Computed values

CaCuO2 (Cmmm) by HSE06 → E_f -1.80 eV atom⁻¹
LaGaAl (P6/mmm) by r2SCAN → E_f -0.66 eV atom⁻¹
AuSbF₂ (I4/mcm) by r2SCAN+rVV10 → E_f -1.37 eV atom⁻¹
Fe₈Ni₁₂Al₃B₆ (Fm-3m) by r2SCAN → E_f -0.21 eV atom⁻¹
GeIrO₃ (P-1) by r2SCAN → E_f -1.25 eV atom⁻¹
olivine-type CaMnGeO₄ by r2SCAN+U+rVV10 → E_f -2.45 eV atom⁻¹
Sc₂HfN (C2/m) by r2SCAN → E_f -1.08 eV atom⁻¹
PtAu₂O₅ (P-1) by r2SCAN+rVV10 → E_f -0.27 eV atom⁻¹
CoSiO₄ (I-4) by HSE06 → E_f -1.72 eV atom⁻¹
Nd2PdPb (Amm2) by r2SCAN → E_f -0.77 eV atom⁻¹
Mg2Ti2Se5 (P-3) by r2SCAN+rVV10 → E_f -1.35 eV atom⁻¹
Sr₂Al₂TiO₇ (P-42₁m) by r2SCAN → E_f -3.33 eV atom⁻¹
NiMo₂O₆ (P4₂/mnm) by HSE06 → E_f -1.81 eV atom⁻¹
RuNbO5 (P4/nmm) by r2SCAN+rVV10 → E_f -1.72 eV atom⁻¹
TcAs4 (P-1) by HSE06 → E_f -0.25 eV atom⁻¹
Hf₃Si₅ (Cmcm) by r2SCAN → E_f -0.63 eV atom⁻¹
InTaO₂ (P6₃/mmc) by r2SCAN → E_f -1.93 eV atom⁻¹
SrFe₆Sb (P-1) by r2SCAN → E_f -0.23 eV atom⁻¹
InTiO (Pmmn) by r2SCAN → E_f -1.68 eV atom⁻¹
RhSe₂ (rhodium diselenide) (Fd-3m) by r2SCAN+rVV10 → E_f -0.39 eV atom⁻¹
Zr₂CuSi (P2₁/m) by r2SCAN → E_f -0.61 eV atom⁻¹
CoNi₈ (Cmcm) by r2SCAN → E_f 0.04 eV atom⁻¹
Ir2PdGe (P21/m) by r2SCAN → E_f -0.20 eV atom⁻¹
CaGa5Si3 (C2/m) by r2SCAN → E_f -0.19 eV atom⁻¹